Formula; System; Method; QTAIM charge of the reacting Ru atom at the transition state [e]; QTAIM charge of the reacting C atom at the transition state [e]; QTAIM charge of the reacting H atom at the transition state [e]
bare Ru(0001) surface; "reaction hexyne → C6H9* + H* (by C-H scission; hexyne = 3-hexyne), simulation cell cross-section 1.01 nm²"; r2SCAN+rVV10; 0.15; -0.05; -0.06